Simulation summary

Calculations on H6KMg2Na (R32) with r2SCAN yield a bulk modulus of 38 GPa.
With r2SCAN+rVV10, we obtain for KAl3As2S2 (I-4m2) a bulk modulus of 53 GPa.
With r2SCAN+rVV10, we obtain for NaSrZn6Zr2 (R3m) a bulk modulus of 36 GPa.
With r2SCAN, we obtain for Ni5Pd7 (C2/m) a bulk modulus of 178 GPa.
With r2SCAN, we obtain for C20CsSc26 (Fm-3m) a bulk modulus of 118 GPa.
With r2SCAN+U, we obtain for CaV4O8 (Cm) a bulk modulus of 65 GPa.
With r2SCAN, we obtain for NiPt2Si3 (P212121) a bulk modulus of 187 GPa.
With r2SCAN+U, we obtain for Ba4FeLa8O20Zn3 (P-42m) a bulk modulus of 117 GPa.